At the r2SCAN level, ZrNiAuSi2 (I-4m2) (on the lattice of ZrNiCuSi2) shows an elastic constant C33 of 407.8 GPa, an elastic constant C44 of 100.8 GPa, a Poisson's ratio (Hill average) of 0.345, a longitudinal speed of sound in a polycrystal of 6.227 km/s, a transverse speed of sound in a polycrystal of 3.029 km/s and an elastic Debye temperature of 421.8 K.

According to PBEsol, Pt2Pb5 (R-3m) (in the Pt2Sn5 lattice) has an elastic constant C33 of 166.0 GPa, an elastic constant C44 of 37.58 GPa, a Poisson's ratio (Hill average) of 0.403, a longitudinal speed of sound in a polycrystal of 3.362 km/s, a transverse speed of sound in a polycrystal of 1.356 km/s and an elastic Debye temperature of 159.8 K.

At the r2SCAN level, Lu2BiO2 (I4/mmm) shows an elastic constant C33 of 128.9 GPa, an elastic constant C44 of 21.58 GPa, a Poisson's ratio (Hill average) of 0.300, a longitudinal speed of sound in a polycrystal of 3.550 km/s, a transverse speed of sound in a polycrystal of 1.896 km/s and an elastic Debye temperature of 236.3 K.

According to r2SCAN, Y5N (R-3m) has an elastic constant C33 of 117.4 GPa, an elastic constant C44 of 16.59 GPa, a Poisson's ratio (Hill average) of 0.285, a longitudinal speed of sound in a polycrystal of 4.382 km/s, a transverse speed of sound in a polycrystal of 2.402 km/s and an elastic Debye temperature of 266.0 K.

At the r2SCAN level, CsGeSbBr6 (P312) shows an elastic constant C33 of 12.56 GPa, an elastic constant C44 of 5.04 GPa, a Poisson's ratio (Hill average) of 0.362, a longitudinal speed of sound in a polycrystal of 2.187 km/s, a transverse speed of sound in a polycrystal of 1.018 km/s and an elastic Debye temperature of 98.66 K.

According to r2SCAN, Nb2Ti3Mo4 (P-3m1) has an elastic constant C33 of 279.1 GPa, an elastic constant C44 of 59.44 GPa, a Poisson's ratio (Hill average) of 0.368, a longitudinal speed of sound in a polycrystal of 5.607 km/s, a transverse speed of sound in a polycrystal of 2.559 km/s and an elastic Debye temperature of 338.4 K.

At the vdW-DF3-opt2 level, LaPdP (P63/mmc) shows an elastic constant C33 of 137.5 GPa, an elastic constant C44 of 43.55 GPa, a Poisson's ratio (Hill average) of 0.310, a longitudinal speed of sound in a polycrystal of 4.849 km/s, a transverse speed of sound in a polycrystal of 2.545 km/s and an elastic Debye temperature of 307.8 K.

At the r2SCAN level, Sc4AsSe3 (I4/mmm) shows an elastic constant C33 of 181.9 GPa, an elastic constant C44 of 36.16 GPa, a Poisson's ratio (Hill average) of 0.255, a longitudinal speed of sound in a polycrystal of 5.579 km/s, a transverse speed of sound in a polycrystal of 3.200 km/s and an elastic Debye temperature of 387.1 K.

According to HSE06, MgYRh2Si2 (P-3m1) has an elastic constant C33 of 179.1 GPa, an elastic constant C44 of 65.88 GPa, a Poisson's ratio (Hill average) of 0.267, a longitudinal speed of sound in a polycrystal of 5.837 km/s, a transverse speed of sound in a polycrystal of 3.292 km/s and an elastic Debye temperature of 427.0 K.

According to HSE03, LaCoAl6 (P4/mmm) (on the lattice of LaCoGa6) has an elastic constant C33 of 197.0 GPa, an elastic constant C44 of 52.11 GPa, a Poisson's ratio (Hill average) of 0.253, a longitudinal speed of sound in a polycrystal of 6.566 km/s, a transverse speed of sound in a polycrystal of 3.775 km/s and an elastic Debye temperature of 475.6 K.

According to LDA, Ru4Zn3Sn (I4/mmm) has an elastic constant C33 of 284.6 GPa, an elastic constant C44 of 126.9 GPa, a Poisson's ratio (Hill average) of 0.339, a longitudinal speed of sound in a polycrystal of 5.519 km/s, a transverse speed of sound in a polycrystal of 2.726 km/s and an elastic Debye temperature of 381.4 K.

According to PBEsol, Cd2ZnSe2Te (I-4m2) has an elastic constant C33 of 65.35 GPa, an elastic constant C44 of 23.52 GPa, a Poisson's ratio (Hill average) of 0.348, a longitudinal speed of sound in a polycrystal of 3.625 km/s, a transverse speed of sound in a polycrystal of 1.750 km/s and an elastic Debye temperature of 192.9 K.

At the r2SCAN level, Mg2Ir3Ga (R-3m) (on the lattice of Mg2Co3Ga) shows an elastic constant C33 of 380.7 GPa, an elastic constant C44 of 66.84 GPa, a Poisson's ratio (Hill average) of 0.413, a longitudinal speed of sound in a polycrystal of 5.484 km/s, a transverse speed of sound in a polycrystal of 2.108 km/s and an elastic Debye temperature of 295.8 K.

According to r2SCAN, MgCoGa (P4/nmm) has an elastic constant C33 of 140.6 GPa, an elastic constant C44 of 24.37 GPa, a Poisson's ratio (Hill average) of 0.295, a longitudinal speed of sound in a polycrystal of 4.983 km/s, a transverse speed of sound in a polycrystal of 2.686 km/s and an elastic Debye temperature of 356.9 K.

At the r2SCAN level, ScRh4Al3 (R-3m) shows an elastic constant C33 of 326.1 GPa, an elastic constant C44 of 99.96 GPa, a Poisson's ratio (Hill average) of 0.281, a longitudinal speed of sound in a polycrystal of 6.414 km/s, a transverse speed of sound in a polycrystal of 3.541 km/s and an elastic Debye temperature of 487.5 K.

At the PBEsol level, Mn5Pd (P-62m) shows an elastic constant C33 of 535.4 GPa, an elastic constant C44 of 132.3 GPa, a Poisson's ratio (Hill average) of 0.323, a longitudinal speed of sound in a polycrystal of 6.843 km/s, a transverse speed of sound in a polycrystal of 3.499 km/s and an elastic Debye temperature of 524.8 K.